HfTi5N6 (space group No. 2), +2.4% (100) biaxial strain
functional: GFN1-xTB (tight binding)
energy relative to the unstrained structure: 14.17 meV per atom
average in-plane stress (tensile positive): 8.437 GPa

InAl2PAs2 (space group No. 44)
functional: WC
computed direct band gap: 1.019 eV

TiO2 (space group P63/mmc)
functional: DFT (PBEsol)
computed Eg: 3.3 eV
measured: TiO2 (TiO2(B)): band gap 3.0 eV (n-type)

orthorhombic lanthanum tantalate
functional: DFT (r2SCAN)
remark: doubtful: it includes the strain energy of another functional's geometry
ΔHf: -3.6 eV per atom